Calculated properties

* the aqueous half-reaction [Ru(C2H4NO2)(H2O)4]²⁺ + e⁻ ⇌ [Ru(C2H4NO2)(H2O)4]⁺, ligand, in any protonation state: glycinate: ωB97M-V/SMD//B3LYP-D4 with no outer waters and a literature proton hydration energy (remark: this method missed its lab check; the method's mean absolute error on like measurements is 0.49 V) standard-state reduction potential referenced to SHE 0.56 V
* hydroxylated monoclinic ZrO2(-111), with 4.5 bridging OH per nm², carrying the product of O-H* + Ru(tmm)(CO)3 → O-Ru(CO)3(tmm·H)*, reaction Ru(CO)3(tmm·H)* + H2 → Ru(CO)2(tmm·H)(H2)* + CO, 1.33 nm² supercell: ωB97M-V//r2SCAN+rVV10 (remark: not checked against measurements; a lower path may exist; the ligand could probably leave far faster unaided) activation barrier from the adsorbed state 0.94 eV, ETS − E(separated reactants) 0.78 eV
* the reaction cyclo[CCHCHCHCH]* → cyclo[CCCHCHCH]* + H* on Al/Ni-terminated NiAl(110): RPBE//rev-vdW-DF2 (remark: not checked against measurements) reaction energy for separately adsorbed reactants and products 0.01 eV
* wurtzite AlN doped with 16.7% Y on the cation sites, (0001)-oriented film at -1% biaxial strain, single Al₄₀Y₈N₄₈ special quasirandom structure: DFT (r2SCAN) (remark: not checked against measurements) unit-cell parameter a 3.196 Å, cell parameter c 5.124 Å
* amorphous InGaZnO4 (cooled at 3 K/ps), O atom (bonded to 1 In, 1 Ga and 1 Zn at 1.87 to 2.10 Å), defect-free, quenched sample 8: LAK on r2SCAN geometries (remark: such values missed their lab check; a learned potential made the glass) ¹⁷O NMR quadrupolar coupling parameter C_Q -4.38 MHz
* HfCl₄ on alpha-cristobalite SiO₂(101) bearing 4.9 surface NH₂ groups per nm², molecularly adsorbed at 0.61 per nm²: RPA@PBEsol//r2SCAN+rVV10 (remark: not checked against measurements; the surface is metastable, as it has a lower form) energy of adsorption, negative when adsorption is favorable -1.51 eV
* bcc Fe (space group Im-3m), Cu on Fe's site: DFT (PBEsol) (remark: the same calculation in RPBE missed its lab check) V_rel 0.5 Å³, strain derivative of the formation energy under tensile biaxial strain in the (110) plane -8 meV/%, formation energy change per unit tensile strain under [100] uniaxial stress -2 meV/%
* dissociation of adsorbed CH₃C(CH₃)NH into adsorbed CH₃C(CH₃)N and H on Mo(110): rev-vdW-DF2 r(N···H) of the scissile bond in the transition structure 1.37 Å, ν‡ (magnitude of the imaginary frequency, fixed slab) 1142 cm⁻¹, net adsorbate charge at the transition state from Bader analysis -0.87 e, ΔZPE‡ (forward) -0.17 eV
* diffusion of the B interstitial or interstitialcy in bulk diamond-cubic Si, defect charge 0: DFT (PBEsol) (remark: not checked against measurements) diffusion barrier 0.73 eV
* a-HfO₂ (6.7 OH/nm²), reaction [C4H4N]* + HfCp(NMe2)3 → NMe2* + [C4H4N]Hf(C5H5)(NMe2)2 (HfCp(NMe2)3 = (cyclopentadienyl)tris(dimethylamido)hafnium) at a full inhibitor layer of pyrrole (bound by pyrrole + OH* → C4H4N* + H2O; 3.3 per nm²), less one molecule per cell,, 1.19 nm² supercell: r2SCAN+rVV10 (remark: not checked against measurements; from a constrained structure, not a true saddle; one patch of a glass that a learned potential made) ETS − E(separated reactants) -0.14 eV, activation barrier from the adsorbed state 1.24 eV
* Ru (space group P6₃/mmc), foreign Al atom on the (0001) crystal face, A step (close-packed, square microfacet) of the unreconstructed stepped (01-19) surface, 10.5 Å mean terrace width, A/B steps alternating, 1 Al every 8.1 Å along the step: RPBE on rescaled PBEsol geometries (remark: not checked against measurements) step-edge binding energy Eb (most favourable terrace site to most favourable step site, positive for attraction to the step) 0.07 eV, change in step formation energy per unit length when Al moves from a terrace site to a step site -9 meV/Å, dilute-limit Boltzmann estimate of log10(best step site occupancy/best terrace site occupancy) at 25 °C 1.2, dilute-limit Boltzmann estimate of log10(best step site occupancy/best terrace site occupancy) at 200 °C 0.8, dilute-limit Boltzmann estimate of log10(best step site occupancy/best terrace site occupancy) at 400 °C 0.5
* amorphous indium gallium zinc oxide with an atomic ratio of In:Ga:Zn = 3:1:2, Ga atom (bonded to 4 O at 1.80 to 1.89 Å), pristine structure from quench run 7: DFT (r2SCAN) (remark: such values missed their lab check; a learned potential made the glass) gallium-71 quadrupolar coupling C_Q 5.5 MHz, electric field gradient asymmetry parameter 0.68
* α-phase Al₂O₃(0001) surface after hydroxylation, with an areal density of bridging OH of 15.3 nm⁻², reaction O-H* + O-InMe2* → (O)2InMe* + CH4 (later ligand exchange; following O-H* + InMe3 → O-InMe2* + CH4; the grafted In is bonded to one O and one OH of the surface), 1.37 nm² surface cell: rev-vdW-DF2//r2SCAN+rVV10 (remark: r2SCAN+rVV10 missed its lab check on barriers) reaction barrier 0.96 eV, Eb,rev referenced to the adsorbed products 1.54 eV
* β-SiC, manganese-on-carbon substitution, net charge +2, 3 unpaired e⁻, Mn relaxes off-site to a V-Mn_i-like complex, 1E20 defects/cc, no scattering by free electrons or holes: HSE06 (partly with r2SCAN force constants) + T-matrix and Boltzmann transport (remark: the same calculation in r2SCAN missed its lab check on dopants that give free carriers; the defect's scattering is probably a little low; leaves out scattering by the defect's spin or reorientation; may not be converged in the phonon mesh; from a small supercell, whose images affect the defect strongly) phonon thermal conductivity at 200 K 248 W m-1 K-1, phonon thermal conductivity at 400 K 145 W m-1 K-1, phonon thermal conductivity at 600 K 108 W m-1 K-1
* amorphous phase of AlN, reaction Al-N + NH3 → Al-NH2 + H-N of one molecule with one Al-N bond, at one 1.86 Å bond picked for a low product, with the attacked Al bonded to 4 N, and the leaving N to 4 Al at angles of 94°, 101° and 139° to the bond: r2SCAN+rVV10 (remark: not checked against measurements; a learned potential made the glass; other bonds change too; the search is unsure in glasses with a metal; includes a lasting rearrangement of the glass) initial-state energy (molecule next to the bond) referenced to the free gas and the bare glass 0.61 eV
* B1 MgO with 1 substitutional Be on the Mg sublattice per 16-formula-unit supercell, monodomain R3m crystal, stress-free lattice, a ≤ b ≤ c in the pseudocubic frame, fixed-strain values at 0 K: DFT-LDA (remark: the same calculation in r2SCAN+rVV10 missed its lab check; r2SCAN+rVV10 misses the rise in permittivity seen in real (Be,Mg)O films) smallest eigenvalue of the static dielectric tensor 9.69, principal static dielectric constant ε2 (ε1 ≤ ε2 ≤ ε3) 9.69, highest principal value of the static permittivity tensor 10.5